First-principles data

GeIn<sub>5</sub>SSe<sub>3</sub> (Cm, No. 8) / GGA-PBEsol / density of states within about 0.4 eV of the Fermi level 0.270 states/eV per atom
AlAu<sub>4</sub>In<sub>3</sub>Ti<sub>4</sub> (Imm2, No. 44) / HSE (remark: doubtful: the average over energy may be far from the value at the Fermi level itself, and can even change the other way) / density of states within about 0.4 eV of the Fermi level 0.523 states/eV per atom
Au<sub>2</sub>Sb (P6<sub>3</sub>/mmc, No. 194) / HSE / density of states within about 0.4 eV of the Fermi level 0.324 states/eV per atom
Rh<sub>3</sub>W (P6<sub>3</sub>/mmc, No. 194), rhodium-site yttrium (Y<sub>Rh</sub>), 1 in 18 / GGA-PBEsol / density of states within about 0.4 eV of the Fermi level 0.764 states/eV per atom
Cu<sub>4</sub>LaPt (P-6m2, No. 187) / r2SCAN+rVV10 / density of states within about 0.4 eV of the Fermi level 0.446 states/eV per atom
D019 GeMn<sub>3</sub>, germanium-site rhodium (Rh<sub>Ge</sub>), 1 in 6 / r²SCAN / density of states within about 0.4 eV of the Fermi level 0.688 states/eV per atom / spin polarisation near the Fermi level -40.54 % / net spin moment of the cell 68.28 μB / largest spin moment on one atom 3.816 μB
Nb<sub>4</sub>O<sub>5</sub> (P4<sub>2</sub>/nmc, No. 137), niobium-site zirconium (Zr<sub>Nb</sub>), 1 in 16 / AM05 / density of states within about 0.4 eV of the Fermi level 0.325 states/eV per atom
C<sub>6</sub>NbZr<sub>5</sub> (C2/m, No. 12), carbon-site silicon (Si<sub>C</sub>) (site 2 of 2), 1 in 18 / rev-vdW-DF2 / density of states within about 0.4 eV of the Fermi level 0.235 states/eV per atom
CsCl-type RhIn (Pm-3m) / r²SCAN / density of states within about 0.4 eV of the Fermi level 0.450 states/eV per atom
Fe<sub>2</sub>Hf<sub>3</sub>Ni (P4/mmm, No. 123) / r²SCAN / density of states within about 0.4 eV of the Fermi level 0.685 states/eV per atom
RhPt2 (I4/mmm), neutral Rh vacancy, 27-atom cell / r²SCAN / density of states within about 0.4 eV of the Fermi level 1.426 states/eV per atom
ScRhIn5 (P4/mmm), neutral Rh vacancy, 28-atom cell / HSE / density of states within about 0.4 eV of the Fermi level 0.322 states/eV per atom
GeNi<sub>2</sub>SbZr<sub>2</sub> (Fdd2, No. 43), zirconium-site hafnium (Hf<sub>Zr</sub>), 1 in 8 / r2SCAN+rVV10+SOC / density of states within about 0.4 eV of the Fermi level 0.384 states/eV per atom
AsGeLa<sub>2</sub>Ni<sub>2</sub> (P-6m2, No. 187), germanium-site silicon (Si<sub>Ge</sub>), 1 in 4 / HSE / density of states within about 0.4 eV of the Fermi level 0.415 states/eV per atom
HfSnS2Te2 (P3m1), Bi substituting for Te (site 4 of 4), 1 in 12 / r2SCAN+D3(BJ)+SOC / density of states within about 0.4 eV of the Fermi level 0.307 states/eV per atom
rutile VO2 (P42/mnm), Br substituting for O, 1 in 16 / LAK / density of states within about 0.4 eV of the Fermi level 0.160 states/eV per atom / spin polarisation near the Fermi level 99.43 % / net spin moment of the cell 9 μB / largest spin moment on one atom 1.329 μB
C<sub>3</sub>N<sub>4</sub>Ti<sub>8</sub> (C2/m, No. 12), neutral nitrogen monovacancy (V<sub>N</sub>) (site 2 of 3), 30-atom cell / LDA / density of states within about 0.4 eV of the Fermi level 0.508 states/eV per atom
Ca2AgAl7 (C222), Cd substituting for Al (site 4 of 5), 1 in 21 / r²SCAN / density of states within about 0.4 eV of the Fermi level 0.252 states/eV per atom
Co<sub>3</sub>Si (P6<sub>3</sub>/mmc, No. 194), cobalt-site silver (Ag<sub>Co</sub>), 1 in 18 / HSE / density of states within about 0.4 eV of the Fermi level 0.444 states/eV per atom
Ca<sub>4</sub>In<sub>3</sub> (R-3, No. 148) / BLYP / density of states within about 0.4 eV of the Fermi level 0.553 states/eV per atom
CSi<sub>11</sub> (P3m1, No. 156), silicon-site arsenic (As<sub>Si</sub>) (site 4 of 11), 9.09% As / r2SCAN+rVV10 / density of states within about 0.4 eV of the Fermi level 0.264 states/eV per atom
Au<sub>4</sub>ScZn<sub>3</sub> (P4/mmm, No. 123), neutral scandium on the zinc site (Sc<sub>Zn</sub>) (site 1 of 3), 32-atom cell / r2SCAN+SOC / density of states within about 0.4 eV of the Fermi level 0.402 states/eV per atom
GaInS<sub>2</sub> (I4/mcm, No. 140) / r2SCAN+D4 (remark: doubtful: the average over energy may be far from the value at the Fermi level itself, and can even change the other way) / density of states within about 0.4 eV of the Fermi level 0.079 states/eV per atom
Au<sub>3</sub>BaSi (C2/m, No. 12) / r²SCAN / density of states within about 0.4 eV of the Fermi level 0.397 states/eV per atom